When the lanthanum magnesium nickel oxide La₂MgNiO₆ in R3̄ is calculated with r2SCAN+U shifted to the HSE06 gap, the threshold energy for direct absorption of 1 per micrometer is 3.01 eV, the calculated absorption edge offset above Eg is 0.34 eV, the threshold energy for direct absorption of 10 per micrometer is 3.37 eV, the 589 nm absorption coefficient due to k-conserving transitions is 0.00 per μm and the ideal solar conversion efficiency of a 0.5 micron thick PV cell without phonon-assisted absorption is 4.0 %.